Hf1 Mn2 Ni9 [P4/mmm]; r²SCAN; magnetic moment 0.93 μB/atom
CrFBr2 [Immm], on the lattice of CrFCl2; TM; magnetic moment 0.75 μB/atom
Ni6 Sc1 Zn1 [P-6m2]; GGA-PBEsol; magnetic moment 0.18 μB/atom
CrIr3 [Pm-3m], +0.75% uniaxial strain along [111]; r2SCAN+SOC; magnetic moment 0.34 μB/atom
As1 Cu1 Np1 O1 [P4/nmm]; rMS-RPBEl; magnetic moment 0.77 μB/atom
Sr2IrO4 [P4/mmm], -3% biaxial strain in the (100) plane; r²SCAN; magnetic moment 0.00 μB/atom [experiment: unstrained Sr2IrO4 (I41/acd): saturation moment per atom = 0.0071 μB (polycrystal, 5 K, weak ferromagnet, value at 70 kOe, magnetometry)]
Al3 Fe1 Mn2 [P4/mmm], (001)-plane biaxial strain: -1%; r²SCAN; magnetic moment 0.03 μB/atom
C6 Cr1 Si4 W1 [P3m1]; GGA-PBEsol; magnetic moment 0.16 μB/atom
A-site-ordered perovskite YV<sub>4</sub>Cu<sub>3</sub>O<sub>12</sub>; GGA-PBEsol; magnetic moment 0.03 μB/atom
BaOsF6 [R-3]; r²SCAN; magnetic moment 0.25 μB/atom
C2 Ga1 Hg1 Mn4 [P-6m2]; SCAN; magnetic moment 1.28 μB/atom
Ag1 In1 Mn1 Te3 [Cm], uud state; B3LYP; magnetic moment 0.28 μB/atom